{"formula": "Si: the Si(001) surface with 3 Ge and 1 Si added, structure 0aad6d", "xc": "DFT (r2SCAN)", "ΔE vs. initial structure [eV]": -0.88}